Computed values

* hexagonal SrGa$_{3}$Al$_{9}$O$_{19}$ (space group P6$_{3}$/mmc, No. 194): r2SCAN frequency of the strongest IR mode 594 cm^-1, absolute infrared intensity of the most intense band 3934 km/mol, total integrated IR intensity 24301 km/mol, largest ω$_{LO}$ among the polar modes 867 cm^-1
* monoclinic Sr$_{2}$B$_{2}$O$_{5}$ (space group P2$_{1}$/c, No. 14): r2SCAN frequency of the strongest IR mode 1379 cm^-1, absolute infrared intensity of the most intense band 1834 km/mol, total integrated IR intensity 6526 km/mol, largest ω$_{LO}$ among the polar modes 1491 cm^-1
* Cs2CoS2 (space group Ibam): r²SCAN+rVV10 and HSE06 frequency of the strongest IR mode 267 cm^-1, absolute infrared intensity of the most intense band 497 km/mol, total integrated IR intensity 1020 km/mol, largest ω$_{LO}$ among the polar modes 329 cm^-1
* AgBiO2 (space group P21/m): r²SCAN+rVV10 and r²SCAN frequency of the strongest IR mode 198 cm^-1, absolute infrared intensity of the most intense band 800 km/mol, total integrated IR intensity 2668 km/mol, largest ω$_{LO}$ among the polar modes 635 cm^-1
* monoclinic Cu$_{2}$ZrSeS$_{2}$ (space group C2/m, No. 12): r2SCAN frequency of the strongest IR mode 274 cm^-1, absolute infrared intensity of the most intense band 370 km/mol, total integrated IR intensity 1454 km/mol, largest ω$_{LO}$ among the polar modes 373 cm^-1
* orthorhombic Re$_{2}$O$_{5}$(SO$_{4}$)$_{2}$ (space group Pba2, No. 32): r²SCAN+rVV10 and r²SCAN frequency of the strongest IR mode 756 cm^-1, absolute infrared intensity of the most intense band 3167 km/mol, total integrated IR intensity 13805 km/mol, largest ω$_{LO}$ among the polar modes 1405 cm^-1
* RbBi(SCN)4 (space group P21212): r2SCAN frequency of the strongest IR mode 2051 cm^-1, absolute infrared intensity of the most intense band 5219 km/mol, total integrated IR intensity 12674 km/mol, largest ω$_{LO}$ among the polar modes 2107 cm^-1
* tetragonal Ba$_{2}$CuO$_{2}$F$_{2}$ (space group I4/mmm, No. 139): r²SCAN and HSE06 frequency of the strongest IR mode 529 cm^-1, absolute infrared intensity of the most intense band 948 km/mol, total integrated IR intensity 3011 km/mol, largest ω$_{LO}$ among the polar modes 600 cm^-1